AlGa3P4 (P3m1, trigonal)
functional: GGA-PBEsol
calculated band-gap energy: 1.3 eV

Zr2NbC2 (C2/c)
functional: TM
calculated band-gap energy: 0.0 eV

BeSe (P42/mnm, tetragonal)
functional: HSE
calculated band-gap energy: 3.8 eV
experiment: BeSe (F-43m): band gap 4.2 eV

Na2LiTaS4 (P-42m, tetragonal), uniaxial strain ∥ [100]: -2%
functional: LDA
calculated band-gap energy: 3.0 eV

Mn2AlGe (I4mm, tetragonal)
functional: AM05
calculated band-gap energy: 0.0 eV

tetragonal AgGaS2, uniaxial strain ∥ [001]: +0.75%
functional: WC
calculated band-gap energy: 1.0 eV
experiment: unstrained AgGaS2 (I-42d): band gap 2.56 eV

GdSiO (C2/m)
functional: r²SCAN
calculated band-gap energy: 0.7 eV

SrMg2Bi2 (I4/mmm, tetragonal)
functional: QSGW
calculated band-gap energy: 0.4 eV

SrMg2N2 (P-3m1, trigonal)
functional: TASK
calculated band-gap energy: 3.2 eV

TiHf2Nb3C3 (R3, rhombohedral)
functional: HSE
calculated band-gap energy: 0.0 eV

Cs2NaRhCl6 (Fm-3m, cubic)
functional: TM
calculated band-gap energy: 1.5 eV

Sc2PdAu (P4/mmm, tetragonal)
functional: HSE
calculated band-gap energy: 0.0 eV